r2SCAN+U predicts that monoclinic manganese metagermanate (MnGeO3) (#12) has a crystal density of 5.26 g/cc and an energy above the convex hull of competing phases of 84 meV/atom. Measurements on MnGeO3 (orthopyroxene (enstatite type), Pbca) find a density of 4.777 g/cm³ (X-ray lattice constants).
PBE predicts that cubic Cs2TlFeF6 (#225) has a crystal density of 5.13 g/cc, an energy above the convex hull of competing phases of -10 meV/atom and an E_coh per atom of 3.94 eV atom⁻¹.
r²SCAN gives MgPdPtCu (P4/nmm) a crystal density of 11.35 g/cc, an energy above the convex hull of competing phases of 12 meV/atom, an E_coh per atom of 4.36 eV atom⁻¹ and a density of states at the Fermi level of 0.18 per eV per atom.
optB86b-vdW predicts that monoclinic Rh3Te4 (#12) has a crystal density of 8.82 g/cc and a density of states at the Fermi level of 0.546 per eV per atom.
r²SCAN predicts that monoclinic La2NiMoO6 (#14) has a crystal density of 6.96 g/cc, an energy above the convex hull of competing phases of 107 meV/atom and an E_coh per atom of 6.27 eV atom⁻¹.
r²SCAN predicts that Ta9Re2Ni2C7 (I4/mmm) has a crystal density of 15.07 g/cc, an energy above the convex hull of competing phases of 17 meV/atom, an E_coh per atom of 8.05 eV atom⁻¹ and a density of states at the Fermi level of 0.23 per eV per atom.
r2SCAN+U gives Sr2CoMnO5 (Ima2) a crystal density of 5.14 g/cc and an energy above the convex hull of competing phases of 52 meV/atom.
r2SCAN+rVV10 gives monoclinic CuNi(CN2)2 (#14) a crystal density of 4.24 g/cc, an energy above the convex hull of competing phases of 172 meV/atom, an E_coh per atom of 5.31 eV atom⁻¹ and a density of states at the Fermi level of 0.04 per eV per atom.
r2SCAN+rVV10 predicts that rhombohedral CoSCl (#160) has a crystal density of 4.03 g/cc, an energy above the convex hull of competing phases of 79 meV/atom and an E_coh per atom of 3.84 eV atom⁻¹.
r2SCAN+rVV10 gives CuMg4O5 (C2/m) a crystal density of 4.30 g/cc, an energy above the convex hull of competing phases of 31 meV/atom and an E_coh per atom of 5.11 eV atom⁻¹.
r²SCAN gives TmMg3 (P63/mmc) a crystal density of 4.14 g/cc, an energy above the convex hull of competing phases of 10 meV/atom and a density of states at the Fermi level of 0.81 per eV per atom.
r²SCAN gives rhombohedral ReCl2 (#166) a crystal density of 8.00 g/cc, an energy above the convex hull of competing phases of 1277 meV/atom, an E_coh per atom of 2.89 eV atom⁻¹ and a density of states at the Fermi level of 0.44 per eV per atom.
r²SCAN predicts that Sr2CoSbO6 (P4/m) has a crystal density of 6.04 g/cc, an energy above the convex hull of competing phases of 44 meV/atom and an E_coh per atom of 5.00 eV atom⁻¹.
r2SCAN+U+rVV10 predicts that trigonal MnFeCl6 (#144) has a crystal density of 3.16 g/cc and an energy above the convex hull of competing phases of 79 meV/atom.
r2SCAN+rVV10 predicts that monoclinic CuHgInI6 (#9) has a crystal density of 4.84 g/cc and an E_coh per atom of 2.19 eV atom⁻¹.
PBE predicts that tetragonal KInTe2 (#122) has a crystal density of 3.97 g/cc and an E_coh per atom of 2.67 eV atom⁻¹.
PBEsol predicts that monoclinic Ti2TcCoB2 (#11) has a crystal density of 6.97 g/cc and a density of states at the Fermi level of 0.75 per eV per atom.
PBE predicts that tetragonal TmRh4B4 (#137) has a crystal density of 9.88 g/cc, an energy above the convex hull of competing phases of 9 meV/atom and a density of states at the Fermi level of 0.48 per eV per atom.
r²SCAN predicts that Rb2BeCo2S4 (P42/nnm) has a crystal density of 3.54 g/cc, an energy above the convex hull of competing phases of 21 meV/atom and an E_coh per atom of 3.93 eV atom⁻¹.
r²SCAN predicts that LuPdCd (P-62m) has a crystal density of 10.59 g/cc, an E_coh per atom of 3.86 eV atom⁻¹ and a density of states at the Fermi level of 0.67 per eV per atom.
PBE predicts that tetragonal CsCo2S2 (#139) has a crystal density of 5.23 g/cc, an energy above the convex hull of competing phases of 27 meV/atom, an E_coh per atom of 3.99 eV atom⁻¹ and a density of states at the Fermi level of 0.82 per eV per atom.
r²SCAN gives tetragonal TiNi2 (#139) a crystal density of 7.52 g/cc, an energy above the convex hull of competing phases of 68 meV/atom, an E_coh per atom of 5.04 eV atom⁻¹ and a density of states at the Fermi level of 0.78 per eV per atom.
r²SCAN gives monoclinic Sr2InRuO6 (#14) a crystal density of 6.21 g/cc, an energy above the convex hull of competing phases of -19 meV/atom and an E_coh per atom of 5.15 eV atom⁻¹.
PBE predicts that trigonal BaGd2O2F4 (#164) has a crystal density of 6.49 g/cc, an energy above the convex hull of competing phases of 56 meV/atom and an E_coh per atom of 6.01 eV atom⁻¹.